## CdPtLi2 (space group F-43m)
PBE results
ΔEf: -0.46 eV/atom

## V2WMoS8 (space group Pmm2), +0.75% biaxial strain in the (010) plane
PBE+D3(BJ) results
mean atomic volume: 17.0 Å^3/atom

## Ba4ScSbTa2O12 (space group P4/mmm), uniaxial strain ε = +2% along [110]
PBEsol results
mean transverse strain ε_trans: -0.448 %

## R-manganese(IV) oxide
PBEsol results
ΔEf: -1.78 eV/atom
experimental value: formation enthalpy = -520.1 kJ/mol (orthorhombic, 298 K)